| compound | symmetry | case | functional | remark | result |
|---|---|---|---|---|---|
| Al4Y5La | P4/mmm, no. 123 | neutral vacancy on the La sublattice (VLa), 40-atom cell, from the pure elements | r2SCAN+SOC | doubtful: it includes the strain energy of another functional's geometry | formation energy E_f 1.54 eV |
| ordered In0.5Ga0.5Se | Pmm2, no. 25 | freestanding sheet, 1 layer | vdW-DF2 | - | enthalpy of formation -0.48 eV atom⁻¹ |
| Co3VSi5 | I-4m2, no. 119 | Ni substitutional on Co (Ni_Co) (next to 8 Si), 1 in 12 | LDA | doubtful: it includes the strain energy of another functional's geometry | substitutional energy 0.00 eV |
| Ca2Pt3InAl4 | P-4m2 | - | PBEsol | - | bulk modulus 100 GPa |
| HfTe2 | R-3m, no. 166 | freestanding sheet, 2 layers | MS2 | - | density of states within about 0.2 eV of the Fermi energy 0.242 states/eV per atom |
| AgEuSeF(101) surface | P4/nmm, no. 129 | 11.1 Å film | PBEsol | - | total magnetic moment per atom 1.74 μB/atom |
| ZnTi3CN | P-3m1, no. 164 | neutral vacancy on the N sublattice (VN), 48-atom cell, from the pure elements | PBEsol | - | formation energy E_f 4.03 eV |
| Ga2VZr6 | - | (10-10)-oriented slab, about 13 Å thick (on the ordered crystal's own axes), with Sn for the outermost Ga | HISS | - | density of states within about 0.2 eV of the Fermi energy 0.719 states/eV per atom |